compound; symmetry; case; theory; remark; E_vac − E_F [eV]; measured
HfZrAg2; P4mm; (110) surface, 4.8 Å film; PBEsol; -; 4.16; -
(11-20)-oriented Nb3TiC2P2 surface; #156; t_film = 8.1 Å; PBEsol; -; 4.03; -
(0 1 0)-oriented BiHfSr2O6 surface; #14; t_film = 8.9 Å; HSE06; doubtful: a missing or small moment may come from starting with too little spin, or none; 5.77; -
(1 1 0)-oriented AgRhTi4 surface; #123; t_film = 8.5 Å; PBEsol; -; 4.10; -
NbAsSe5; -; molybdenum dopant on a niobium site in a sheet, 1/4 substitution; TM; -; 4.66; -
(0 0 1)-oriented CrB-type manganese monoboride surface; -; t_film = 13.2 Å; LDA; -; 4.42; -
(1 0 0)-oriented Ni3Sr2 surface; #71; t_film = 8.4 Å; r²SCAN; -; 2.70; -
Hf3TaNb2C6; C2/m; (010) surface, 4.8 Å film; HSE12s; -; 3.81; -
(1 1 0)-oriented IrMnMoSi surface; #216; t_film = 6.3 Å; vdW-DF; doubtful; 4.40; -
(1 1 0)-oriented PdPt8 surface; #139; t_film = 17.6 Å; PBEsol; -; 5.76; -
Au2Al; -; (001) film, about 11 Å thick, with Ag for the outermost Au; WC; -; 4.05; -
RuRhTe4; P21/c; (010) surface, 12.8 Å film; r2SCAN+rVV10; -; 4.59; -
Fe3Pt2Pd; P4/mmm; (110) surface, 7.6 Å film; PBEsol+SOC; -; 4.93; -
VPdTe4; Cm; sheet, 2 layers; rVV10; doubtful; 4.79; -
In8Al; I4/mmm; (100) surface, 5.1 Å film; LDA; -; 4.16; -
(1 1 0)-oriented Ru2VNb surface; #123; t_film = 8.2 Å; HSE06; -; 4.66; -
Ba2P; Fd-3m; (001) surface, 13.1 Å film; HSE06; -; 2.27; -
Ba4PBiO; I4mm; (100) surface, 12.8 Å film; LDA; -; 1.71; -
(1 0 0)-oriented La4SrTe5 surface; #139; t_film = 4.5 Å; HSEsol; -; 2.67; -
(0 1 0)-oriented ZnAu8Hf2 surface; #71; t_film = 9.8 Å; HSE06; -; 4.74; -
(1 0 0)-oriented PdBaGe3 surface; #107; t_film = 6.8 Å; r²SCAN; -; 3.61; -
WO2 (tungsten dioxide); #225; (1 1 1) facet, t_film = 14.1 Å; HSE06; -; 3.51; WO2 (P21/c): work function = 4.95 eV
(0 0 1)-oriented Au8Rh surface; #139; t_film = 4.1 Å; PBEsol; -; 5.51; -
(0001)-oriented SnPd6Ca2 surface; #164; t_film = 17.9 Å; HSE06; doubtful; 4.45; -
(1 0 0)-oriented InPd2SrSi surface; #129; t_film = 8.7 Å; HSE06; -; 3.55; -
(0 0 1)-oriented SnTi2 surface; #139; t_film = 9.0 Å; BEEF-vdW; -; 3.64; -
(1 0 0)-oriented Cu2GeSeTe2 surface; #44; t_film = 8.5 Å; PBEsol; -; 5.05; -
(1 0 0)-oriented Co2CaB2N surface; #139; t_film = 3.4 Å; HSE06; doubtful; 3.84; -
Mg4PtCu; I422; (100) surface, 12.8 Å film; r2SCAN+D3(BJ)-ATM; -; 3.43; -
(1 0 0)-oriented Zn3Rh4Sb surface; #139; t_film = 6.5 Å; PBEsol; -; 4.78; -
(1 1 0)-oriented Nb3Ti7 surface; #12; t_film = 13.0 Å; r²SCAN; -; 3.86; -
(10-10)-oriented PtIrTi surface; #194; t_film = 11.3 Å; r²SCAN; -; 3.82; -